First-principles data

At the r²SCAN level, Nb at the Σ13 (431)[-111] symmetric tilt grain boundary in bcc Mo (replacing molybdenum 2.3 Å from the grain-boundary plane, one solute atom for every 1.01 nm²) (remark: this method missed its lab check) shows an impurity segregation energy with respect to the substitutional position in bulk Mo (negative = attractive) of 0.13 eV.